{"compound": "rhombohedral zinc indium gallium oxide ZnInGaO4", "space_group": "No. 160", "system": "point defect Nb_In, ordered model, q = +2, n_def = 1×10²⁰ cm⁻³, T = 300 K, BTE-RTA without phonon-carrier scattering", "method": "r²SCAN + T-matrix and Boltzmann transport", "remark": "this method missed its lab check on dopants that give free carriers; the defect's scattering is probably a little low; the change in the bonds probably reaches beyond the atoms calculated; the real, disordered material conducts heat much less well", "50% accumulation frequency of the lattice thermal conductivity [THz]": 1.4, "phonon MFP at 50% thermal conductivity accumulation [nm]": 220}
{"compound": "4H-SiC", "space_group": "No. 186", "system": "point defect H_i, 4H structure, charge state +1, defect density 1e20 cm^-3, 300 K, BTE-RTA, electron-phonon scattering not included", "method": "HSE06 (partly with r²SCAN force constants) + T-matrix and Boltzmann transport", "remark": "the same calculation in r2SCAN missed its lab check on dopants that give free carriers; the defect's scattering is probably a little low; rough, as an atom is too loosely held to be harmonic", "50% accumulation frequency of the lattice thermal conductivity [THz]": 3.5, "phonon MFP at 50% thermal conductivity accumulation [nm]": 430}
{"compound": "bixbyite In2O3", "system": "point defect Rh_In, S6 In site, q = 0, 1×10²⁰ defects/cm³, at 300 K within the relaxation time approximation", "method": "HSE06 (partly with r²SCAN force constants) + T-matrix and Boltzmann transport", "remark": "the same calculation in r2SCAN missed its lab check", "50% accumulation frequency of the lattice thermal conductivity [THz]": 1.5, "phonon MFP at 50% thermal conductivity accumulation [nm]": 120}